InTe (indium(II) telluride) in P-6m2, (0001) plane strained biaxially by +1.5%, remaining dimensions unchanged
functional: PBE+D3(BJ)
remark: without LO-TO splitting
maximum zone-center phonon frequency (no LO-TO splitting): 198 1/cm

InGa<sub>2</sub>YN<sub>4</sub> in P2/m
functional: PET-MAD-S 1.6 (machine-learned potential)
remark: without LO-TO splitting
maximum zone-center phonon frequency (no LO-TO splitting): 654 1/cm

TeSeMoO<sub>9</sub> in Amm2
functional: MACE-MPA-0 (machine-learned potential)
remark: without LO-TO splitting
maximum zone-center phonon frequency (no LO-TO splitting): 810 1/cm

PtK<sub>2</sub>SeS in Pmmm
functional: PET-OMat-S (machine-learned potential)
remark: without LO-TO splitting
maximum zone-center phonon frequency (no LO-TO splitting): 322 1/cm

ZnMg<sub>2</sub>O<sub>3</sub> in P-3m1, uniaxially strained by +2% along [0001], zero transverse strain
functional: PET-OMAD-S (machine-learned potential)
remark: without LO-TO splitting
maximum zone-center phonon frequency (no LO-TO splitting): 591 1/cm

YReSi in P4/nmm
functional: PET-OMat-S (machine-learned potential)
remark: without LO-TO splitting
maximum zone-center phonon frequency (no LO-TO splitting): 335 1/cm

SrPbTi2O6 in I-42m
functional: DFT (PBE)
remark: without LO-TO splitting
maximum zone-center phonon frequency (no LO-TO splitting): 775 1/cm

PbTiO3 in Amm2, -0.75% biaxial strain in the (001) plane
functional: DFT (PBE)
remark: without LO-TO splitting
maximum zone-center phonon frequency (no LO-TO splitting): 602 1/cm
observed: unstrained PbTiO3 (tetragonal, P4mm): highest zone-centre phonon = 794 cm⁻¹ (single crystal, A1(LO3) mode, Raman)

MoW<sub>2</sub>Si<sub>6</sub> in C2/m
functional: MACE-MPA-0 (machine-learned potential)
remark: without LO-TO splitting
maximum zone-center phonon frequency (no LO-TO splitting): 397 1/cm

InMn<sub>2</sub>BiO<sub>6</sub> in R3
functional: CHGNet 0.3.0 (machine-learned potential)
remark: without LO-TO splitting
maximum zone-center phonon frequency (no LO-TO splitting): 446 1/cm

1T-SnSe2 in P-3m1
functional: vdW-DF
remark: without LO-TO splitting
maximum zone-center phonon frequency (no LO-TO splitting): 224 1/cm

Co<sub>3</sub>FeSe<sub>8</sub> in R-3
functional: PET-OMat-S (machine-learned potential)
remark: without LO-TO splitting
maximum zone-center phonon frequency (no LO-TO splitting): 267 1/cm